## YInV2O8 in I-4
DFT (PBEsol) results
average high-frequency dielectric constant: 5.525
directionally averaged long-wavelength refractive index: 2.350

## dhcp copper, (0001) slab, 14.5 Å thick film
RPBE results
work function Φ: 4.74 eV
lab value: Cu (Fm-3m): work function = 4.5 eV (approximate)

## hcp elemental cadmium, (0001) slab, 7.9 Å thick film
DFT-LDA results
surface energy: 0.64 J/m2
lab value: Cd (phase not stated): mean surface energy = 0.67 J/m² (573 K)

## HgK4AsP in R3m
WC results
remark: doubtful: it includes the strain energy of another functional's geometry
formation energy referenced to the R-3m phases of K4HgAs2 and K4HgP2: 0.776 meV per atom

## AlN (aluminium nitride), 2D sheet
HSE06 hybrid DFT results
conduction band minimum below the vacuum level: 2.09 eV

## InMn2AlGe2 in P4mm
DFT (PBE) results
DOS near EF (about ±0.4 eV): 0.527 states/eV per atom
spin polarization near EF: 4.24 %
largest atomic spin magnetic moment: 2.268 μ_B

## 2H-molybdenum(IV) telluride
rev-vdW-DF2 results
lattice parameter along the a axis: 3.534 angstrom
c lattice constant: 14.06 angstrom
ρ: 7.666 g/cm³
avg. NN distance rNN: 2.731 angstrom
average interlayer distance d: 7.032 angstrom
lab value: a = 3.519, c = 13.964 Å (2H, slightly Te-deficient, MoTe2-x with x 0.01-0.1), density = 7.7 g/cm³ (hexagonal, 298 K)

## SnSiO4 in Cmmm, Sb atom occupying a Sn lattice site (Sb_Sn), substituted fraction x = 1/4
DFT (PBEsol) results
energy of substitution: 2.06 eV